Simulation summary

Q: What does r²SCAN on PBEsol geometries give for amorphous Cu20Al80 (a-Cu20Al80) (from a melt-quench simulation) (remark: a learned potential made the glass)?
A: The rough share of the projected density of states at the Fermi level (on Cu) is 40 % and the rough share of the projected density of states at the Fermi level (on Al) is 60 %.

Q: What does r²SCAN on PBEsol geometries give for randomly placed Si atoms on Cu sites in Cu (Fm-3m, no. 225) (N_defects/N_sites = 12.0/100)?
A: The rough share of the projected density of states at the Fermi level (on Cu) is 92 % and the rough share of the projected density of states at the Fermi level (on Si) is 8 %.

Q: What does r²SCAN on PBEsol geometries give for amorphous Cu65C35 (a-Cu65C35) (from a melt-quench simulation) (remark: some light atoms bonded to each other; not fully relaxed; a learned potential made the glass)?
A: The rough share of the projected density of states at the Fermi level (on Cu) is 80 % and the rough share of the projected density of states at the Fermi level (on C) is 20 %.

Task: estimate the r²SCAN on PBEsol geometries result for randomly placed Ir atoms on Al sites in IrAl (Pm-3m, no. 221) (c = 11.8/100 per lattice site, or 24% relative to Al sites only) (remark: a cell changed shape, which a film might not allow).
Answer: rough share of the projected density of states at the Fermi level (on Ir) 100 % and rough share of the projected density of states at the Fermi level (on Al) 0.0 %

Q: What does r²SCAN on PBEsol geometries give for randomly placed interstitial N atoms in Ru (P63/mmc, no. 194) (N_defects/N_sites = 12.0/100)?
A: The rough share of the projected density of states at the Fermi level (on Ru) is 98 % and the rough share of the projected density of states at the Fermi level (on N) is 2 %.

Task: estimate the r²SCAN on PBEsol geometries result for randomly placed Ni atoms on Si sites in NiSi (Pnma, no. 62) (c = 3.1/100 per lattice site, or 6% relative to Si sites only) (remark: a cell changed shape, which a film might not allow).
Answer: rough share of the projected density of states at the Fermi level (on Ni) 85 % and rough share of the projected density of states at the Fermi level (on Si) 15 %

Task: estimate the r²SCAN on PBEsol geometries result for randomly placed Si vacancies in Hf2Si (I4/mcm, no. 140) (c = 6.2/100 per lattice site, or 19% relative to Si sites only).
Answer: rough share of the projected density of states at the Fermi level (on Hf) 96 % and rough share of the projected density of states at the Fermi level (on Si) 4 %

Q: What does r²SCAN on PBEsol geometries give for randomly placed interstitial O atoms in Ni2Si (Pnma, no. 62) (N_defects/N_sites = 3.1/100)?
A: The rough share of the projected density of states at the Fermi level (on Si) is 7 %, the rough share of the projected density of states at the Fermi level (on Ni) is 92 % and the rough share of the projected density of states at the Fermi level (on O) is 1 %.

Q: What does r²SCAN on PBEsol geometries give for randomly placed Cl atoms on Rh sites in RhAl (Pm-3m) (6.1 per 100 lattice sites, or 12% of the Rh sites) (remark: many defects may have changed form on relaxing)?
A: The rough share of the projected density of states at the Fermi level (on Rh) is 90 %, the rough share of the projected density of states at the Fermi level (on Al) is 7 % and the rough share of the projected density of states at the Fermi level (on Cl) is 3 %.

Q: What does r²SCAN on PBEsol geometries give for randomly placed B atoms on Si sites in TiSi2 (Fddd, no. 70) (c = 11.9/100 per lattice site, or 18% relative to Si sites only)?
A: The rough share of the projected density of states at the Fermi level (on Ti) is 82 %, the rough share of the projected density of states at the Fermi level (on Si) is 14 % and the rough share of the projected density of states at the Fermi level (on B) is 4 %.

Task: estimate the r²SCAN on PBEsol geometries result for randomly placed Cu atoms on Al sites in CuAl2 (I4/mcm, no. 140) (c = 6.2/100 per lattice site, or 9% relative to Al sites only).
Answer: rough share of the projected density of states at the Fermi level (on Cu) 62 % and rough share of the projected density of states at the Fermi level (on Al) 38 %

Q: What does r²SCAN on PBEsol geometries give for randomly placed Mo atoms on Si sites in Mo3Si (Pm-3n, no. 223) (c = 3.1/100 per lattice site, or 12% relative to Si sites only)?
A: The rough share of the projected density of states at the Fermi level (on Si) is 1 % and the rough share of the projected density of states at the Fermi level (on Mo) is 99 %.

Q: What does r²SCAN on PBEsol geometries give for randomly placed Ti atoms on Si sites in TiSi (Pnma, no. 62) (c = 12.0/100 per lattice site, or 24% relative to Si sites only) (remark: run without spin, though such a defect may be magnetic; the lattice partly rebuilt itself on relaxing; a cell changed shape, which a film might not allow)?
A: The rough share of the projected density of states at the Fermi level (on Ti) is 98 % and the rough share of the projected density of states at the Fermi level (on Si) is 2 %.

Task: estimate the r²SCAN on PBEsol geometries result for randomly placed Ni atoms on Al sites in NiAl (Pm-3m, no. 221) (c = 11.8/100 per lattice site, or 24% relative to Al sites only) (remark: a cell changed shape, which a film might not allow).
Answer: rough share of the projected density of states at the Fermi level (on Ni) 97 % and rough share of the projected density of states at the Fermi level (on Al) 3 %

Task: estimate the r²SCAN on PBEsol geometries result for randomly placed Ru atoms on Al sites in Ru2Al3 (I4/mmm) (6.0 per 100 lattice sites, or 10% of the Al sites) (remark: run without spin, though such a defect may be magnetic).
Answer: rough share of the projected density of states at the Fermi level (on Al) 3 % and rough share of the projected density of states at the Fermi level (on Ru) 97 %

Task: estimate the r²SCAN on PBEsol geometries result for amorphous HfSi (a-HfSi) (from a melt-quench simulation) (remark: a learned potential made the glass).
Answer: rough share of the projected density of states at the Fermi level (on Hf) 86 % and rough share of the projected density of states at the Fermi level (on Si) 14 %